DFT results

KNb4O6 in P4/mmm, #123 by DFT-r2SCAN → interband imaginary permittivity ε″ at 3 eV 11, interband imaginary permittivity ε″ at 5 eV 7.8
ZnV3O8 in P2_1/m, #11 by r2SCAN+U → energy above the hull (EAH) 37 meV atom⁻¹, ρ 3.78 g/cc
CsGdS2 in P63/mmc by r2SCAN+rVV10 → Curie–Weiss temperature -12 K
SrLaNiTaO6 in F-43m, #216 by r2SCAN+U → magnitude of the Ni spin magnetic moment with spin-orbit coupling 1.69 μ_B
Ti2VSi6 in C222 by DFT-r2SCAN → volume-specific absorption cross-section σ_abs/V of a small sphere in H₂O (400–700 nm) 9.8 μm²/μm³, volume-specific absorption cross-section σ_abs/V of a small sphere in H₂O (700–1350 nm) 5.5 μm²/μm³
La8CoRhPt2 in P2/m, #10 by DFT-r2SCAN → Fermi-level DOS projected onto La 5d orbitals (per eV per La atom) 0.77, Fermi-level DOS projected onto La 4f orbitals (per eV per La atom) 0.075, Fermi-level DOS projected onto Co 3d orbitals (per eV per Co atom) 0.24, Fermi-level DOS projected onto Rh 4d orbitals (per eV per Rh atom) 0.12, Fermi-level DOS projected onto Pt 5d orbitals (per eV per Pt atom) 0.079
Ni6RhGa in C2/m, #12 by DFT-r2SCAN → number of electrons in occupied 3d states per Ni atom 8.8, normalized first moment of the occupied Ni 3d projected density of states about EF -2.14 eV, number of electrons in occupied 4d states per Rh atom 8.3, normalized first moment of the occupied Rh 4d projected density of states about EF -3.21 eV, number of electrons in occupied 4s states per Ga atom 1.3, normalized first moment of the occupied Ga 4s projected density of states about EF -7.85 eV
MnAl2 in Cmcm, #63 by DFT-r2SCAN → CIELAB lightness L* 80, a* coordinate in CIELAB color space 3, b* (CIELAB color) 0.00, C* 3
Fr2PdH6 in Fm-3m by DFT-r2SCAN → ΔEf -0.25 eV atom⁻¹
LaNiO2(O2) in P-1, #2 by r2SCAN+U → volume per atom 12.9 Å³ per atom
SrPt2AlSn in P2_1/m, #11 by DFT-r2SCAN → unscreened Drude plasma frequency ħω_p 4.66 eV, lowest bare plasma energy over all polarisations 3.90 eV, energy of the lowest-lying plasmon 12.72 eV, −ε1/ε2 at 633 nm 0.60, absorptance averaged over the solar spectrum in the opaque limit 34 %, luminous transmittance of a 10 nm thick film 38 %
ZrNi2Rh in P4/mmm by DFT-r2SCAN → average interband ε₂ between 800 and 2500 nm 20
Ca6SbSe4 in Cmcm by r2SCAN+rVV10 → NN Ca–Se separation 2.87 Å, NN Ca–Sb separation 3.13 Å
chalcanthite (CuSO4·5H2O) by r2SCAN+rVV10 → NN H–O separation 0.97 Å, NN S–O separation 1.48 Å, NN Cu–O separation 1.91 Å
MnPt6Sn in P4/mmm, #123 by DFT-r2SCAN → bandwidth of hyperbolic dispersion 0.00 eV, average interband ε₂ between 800 and 2500 nm 32
La2MnIr3Ge4 in P-4m2, #115 by DFT-r2SCAN → density of states at the Fermi energy 0.56 per eV per atom
Pd4Cu3Ag in P4/mmm, #123 by DFT-r2SCAN → ⟨q_Bader⟩(Pd) -0.22 e, ⟨q_Bader⟩(Cu) 0.26 e, ⟨q_Bader⟩(Ag) 0.10 e
Li2AgPbCl6 in C2/c, #15 by r2SCAN+rVV10 → volume per atom 23.0 Å³ per atom
Cu12GaSi3 in P4/mmm, #123 by DFT-r2SCAN (remark: metallic, and in good metals electrons carry most of the heat) → K/G 2.50, speed of longitudinal sound waves 5.51 km s⁻¹, transverse speed of sound 2.81 km s⁻¹, mean acoustic wave velocity 3.15 km s⁻¹, TD 413 K, κL,min 1.2 W/m-K
Cd3GeO5 in P4/nmm, #129 by DFT-r2SCAN → number of electrons in occupied 2p states per O atom 5.2, occupied O 2p band centre relative to the VBM -2.52 eV
NaCl-type rubidium hydride by r2SCAN+rVV10 → ΔEf -0.28 eV atom⁻¹ [measured: formation enthalpy -12 kcal/mol (rock-salt, 298 K)]
Sc4PdCu3 in P4/mmm by DFT-r2SCAN → volume per atom 17.2 Å³ per atom
TaNbCTe2 in P3m1, #156 by r2SCAN+rVV10 → number of electrons in occupied 5s states per Te atom 1.8, normalized first moment of the occupied Te 5s projected density of states about EF -11.55 eV, number of electrons in occupied 5p states per Te atom 4.1, normalized first moment of the occupied Te 5p projected density of states about EF -3.35 eV
Mg2CrGa3 in Cmcm, #63 by DFT-r2SCAN → ⟨q_Bader⟩(Mg) 1.55 e, ⟨q_Bader⟩(Cr) 0.07 e, ⟨q_Bader⟩(Ga) -1.06 e